First-principles data

r²SCAN run on zinc-blende gallium arsenide, substitutional P on the Ga site, charge +2, atom: As with 1 P at 2.38 Å and 3 Ga at 2.53 Å, 2.4 Å from the defect finished: ground-state partial charge on arsenic from Bader analysis = -0.37 e, As Bader charge variation ΔQ with respect to the perfect lattice = 0.30 e